Calculated properties

[LDA] triclinic AsSbTe3 (P1, #1) (remark: doubtful: it includes the strain energy of another functional's geometry): configurational energy (P21/m ordering taken as zero) = 7.148 meV/atom